{"formula": "Fe2Sc3Si3", "sg": "Cmcm, orthorhombic", "case": "no spin", "xc": "r2SCAN", "enthalpy of formation [eV per atom]": -0.65}
{"formula": "Nb2SeF14", "sg": "P21/c, monoclinic", "xc": "r2SCAN+rVV10", "enthalpy of formation [eV per atom]": -2.92}
{"formula": "ordered Ga0.875Al0.125Bi", "sg": "F-43m, cubic", "xc": "r2SCAN", "enthalpy of formation [eV per atom]": -0.02}
{"formula": "ordered AuIn0.5Al0.5", "sg": "P21/m, monoclinic", "xc": "r2SCAN", "enthalpy of formation [eV per atom]": -0.31}
{"formula": "Al3Zr3C5", "sg": "P63/mmc, hexagonal", "xc": "r2SCAN", "enthalpy of formation [eV per atom]": -0.69}
{"formula": "Y2Si4CN6", "sg": "P21/c", "xc": "r2SCAN", "enthalpy of formation [eV per atom]": -1.41}
{"formula": "HfRhBi", "sg": "F-43m", "xc": "r2SCAN", "enthalpy of formation [eV per atom]": -0.74}
{"formula": "Ba4Ir3O10", "sg": "Cmce", "xc": "r2SCAN", "enthalpy of formation [eV per atom]": -1.97}
{"formula": "Rb5O2", "sg": "C2/c", "xc": "r2SCAN+rVV10", "enthalpy of formation [eV per atom]": -0.91}
{"formula": "Hf2CH2", "sg": "P-3m1, trigonal", "xc": "r2SCAN", "enthalpy of formation [eV per atom]": -0.89}
{"formula": "Al5Ag5Ba2", "sg": "Cmmm, orthorhombic", "xc": "r2SCAN", "enthalpy of formation [eV per atom]": -0.24}
{"formula": "AlTaO4", "sg": "Pbcn", "xc": "r2SCAN", "enthalpy of formation [eV per atom]": -3.21}
{"formula": "CuSrP", "sg": "P63/mmc, hexagonal", "xc": "r2SCAN", "enthalpy of formation [eV per atom]": -0.96}
{"formula": "InTiHfN", "sg": "P-3m1, trigonal", "xc": "r2SCAN", "enthalpy of formation [eV per atom]": -1.16}
{"formula": "TcV7Ca12O32", "sg": "P1, triclinic", "xc": "r2SCAN", "enthalpy of formation [eV per atom]": -3.00}
{"formula": "Sr7Cu8CoO16", "sg": "P1", "xc": "r2SCAN+U", "enthalpy of formation [eV per atom]": -1.81}
{"formula": "Ho3Pd8Bi4", "sg": "Fm-3m", "xc": "r2SCAN", "enthalpy of formation [eV per atom]": -0.65}
{"formula": "Ru5Nb2Si3", "sg": "R-3m, rhombohedral", "xc": "r2SCAN", "enthalpy of formation [eV per atom]": -0.52}
{"formula": "AlHf6N", "sg": "R-3, rhombohedral", "xc": "r2SCAN", "enthalpy of formation [eV per atom]": -0.56}
{"formula": "MoNb2Hf", "sg": "Immm, orthorhombic", "xc": "r2SCAN", "enthalpy of formation [eV per atom]": -0.06}
{"formula": "Ba5OS4", "sg": "R-3m, rhombohedral", "xc": "r2SCAN", "enthalpy of formation [eV per atom]": -2.44}
{"formula": "Cu2GeTeS2", "sg": "Cc", "xc": "r2SCAN", "enthalpy of formation [eV per atom]": -0.26}
{"formula": "ZrHf2C2", "sg": "R-3m, rhombohedral", "xc": "r2SCAN", "enthalpy of formation [eV per atom]": -0.88}
{"formula": "SnPdSc", "sg": "P-62c, hexagonal", "xc": "r2SCAN", "enthalpy of formation [eV per atom]": -0.88}
{"formula": "InBi3S6", "sg": "P21/m, monoclinic", "xc": "r2SCAN+rVV10", "enthalpy of formation [eV per atom]": -0.52}
{"formula": "BeY2CaO5", "sg": "Pna21, orthorhombic", "xc": "r2SCAN", "enthalpy of formation [eV per atom]": -3.50}
{"formula": "ZrHg3", "sg": "Pm-3m", "xc": "r2SCAN", "enthalpy of formation [eV per atom]": -0.12}
{"formula": "Ni4Mn", "sg": "Cmmm, orthorhombic", "xc": "revTPSS", "enthalpy of formation [eV per atom]": -0.10}
{"formula": "gray tin (Sn)", "xc": "r2SCAN+rVV10", "enthalpy of formation [eV per atom]": 0.00, "expt.": "formation enthalpy -2.09 kJ/mol (grey, 298 K, relative to white Sn)"}
{"formula": "In2Mg3S6", "sg": "R3, rhombohedral", "xc": "r2SCAN", "enthalpy of formation [eV per atom]": -1.22}
{"formula": "low-temperature V3O5", "xc": "r2SCAN+U", "enthalpy of formation [eV per atom]": -2.52, "expt.": "formation enthalpy -1933 kJ/mol, or -2.5043 eV/atom (298 K)"}
{"formula": "Ga3Ru4W", "sg": "R-3m, rhombohedral", "xc": "r2SCAN", "enthalpy of formation [eV per atom]": -0.34}